First-principles data

crystal	space group	theory	remark	E_form [eV/atom]	measured
trigonal CdHgS2	P3m1, no. 156	DFT (PBEsol)	-	-0.4	-
orthorhombic HfZrO4	Pmmm, no. 47	DFT-LDA	doubtful: it includes the strain energy of another functional's geometry	-3.8	-
tetragonal Al3PAs2	I-4m2, no. 119	r2SCAN meta-GGA	-	-0.7	-
tetragonal NbP	I4_1md, no. 109	PET-OMat-S (machine-learned potential)	-	-1.0	-
monoclinic Li2SO4	-	DFT (PBE)	doubtful: it includes the strain energy of another functional's geometry	-1.8	formation enthalpy -343.33 kcal/mol (β)
Hf2ZrC2N	C2/m	r2SCAN meta-GGA	-	-1.5	-
VWSi	P-62m	DFT (PBE)	doubtful: it includes the strain energy of another functional's geometry	-0.3	-
orthorhombic Cs2Pb2I3ClBr2	Fmmm, no. 69	SevenNet-0 (machine-learned potential)	-	-1.3	-
TiIrSi2	P21/m	WC	doubtful: it includes the strain energy of another functional's geometry	-0.6	-
monoclinic In2Ga4P3As3	Cm, no. 8	r2SCAN meta-GGA	-	-0.4	-
W2SeTe3	Pm	PBE+D3(BJ)	-	-0.2	-
rhombohedral NaSc3HgSbAs3	R3m, no. 160	PET-OMat-S (machine-learned potential)	-	-0.5	-